Calculated properties

Rb2MnCu2Te4 (C2/m), (001) surface, 9.6 Å film by PBEsol+DMFT → theoretical band gap 0.00 eV
InGa4P2Sb3 (Cm), Pb_Ga defect (next to 1 P and 3 Sb), 1 in 12 by r2SCAN → density of states within about 0.4 eV of the Fermi level 0.123 states/eV per atom
FrAsSe3 (P2_1), neutral Se_As defect, 30-atom cell by PBEsol → net spin moment of the cell 0.999 μB, largest spin moment on one atom 0.203 μB
dinickel orthosilicate (Fd-3m), Zr_Ni defect, 1 in 16 by PBEsol → net spin moment of the cell 28 μB, largest spin moment on one atom 1.559 μB